a-In–Ga–Zn–O with cation ratio In:Ga:Zn = 3:2:1, O atom (bonded to 2 In and 1 Ga; to 2 In and 2 Ga without the defect; 1.77 Å from the defect) at an O vacancy (charge +2; the missing O was bonded to 1 In and 2 Ga; nearest metals In at 1.9 Å, Ga at 2.2 Å, Ga at 2.7 Å, Ga at 3.4 Å and Ga at 3.5 Å) by r2SCAN (remark: not checked against measurements; a learned potential made the glass; includes a lasting rearrangement of the glass; without the cell's charged background, about 0.2 eV higher per unit of positive charge; with the core hole its sign may differ) => initial-state O 1s core-level shift (CLS) from the mean O binding energy in the defect-free film 0.15 eV, initial-state O 1s core-level binding energy shift relative to the same atom in the defect-free structure 0.27 eV
amorphous In-Zn oxide (In:Zn = 2:1), O atom (bonded to 4 In; 2.12 Å from the defect) at an O vacancy holding two H (charge +2; as one H on metal and a hydroxyl; the missing O was bonded to 3 In and 1 Zn; nearest metals In at 2.1 Å, In at 2.1 Å, In at 2.6 Å, Zn at 2.9 Å and In at 3.2 Å) by r2SCAN (remark: not checked against measurements; a learned potential made the glass; without the cell's charged background, about 0.2 eV higher per unit of positive charge; with the core hole its sign may differ) => initial-state O 1s core-level shift (CLS) from the mean O binding energy in the defect-free film 0.17 eV, initial-state O 1s core-level binding energy shift relative to the same atom in the defect-free structure 0.39 eV